* Sc2NiAs (No. 26): r2SCAN average volume per atom 17.6 Å³/atom
* W7SbO24 (No. 2): r2SCAN+U average volume per atom 13.5 Å³/atom
* LaRuGe (No. 139): r2SCAN ΔEf -0.75 eV per atom
* Y2Mo3N6 (P63/mcm): r2SCAN ΔEf -1.16 eV per atom
* Zn4GeTe5 (11-20) surface (No. 156): r2SCAN+rVV10 ionisation energy 5.15 eV
* Tl2MgSiO4 (No. 7), N_{O} defect: r2SCAN, against HSE06's band edges donor energy level below the bottom of the conduction band 2.80 eV, dopant acceptor level above the VBM 1.48 eV, depth of the deepest CTL from the closest band edge 1.48 eV
* Rh2GaAl (Fm-3m), (331) surface: r2SCAN work function φ 4.71 eV
* Co2SiB2 (No. 71): r2SCAN average volume per atom 9.1 Å³/atom
* GaVO4 (No. 131): r2SCAN mass per unit volume 4.55 g/cm3, cohesive energy 5.43 eV per atom
* breithauptite (NiSb): PBEsol G-modulus 58 GPa, Young's modulus (Y) 151 GPa
* CaSi4O9 (No. 5): r2SCAN computed E_gap 5.59 eV
* Ta2CSe2 (No. 164): r2SCAN mass per unit volume 9.86 g/cm3, formation energy ΔEcp relative to the most competing phases -65 meV per atom, cohesive energy 6.62 eV per atom, Fermi-level density of states 0.17 per eV per atom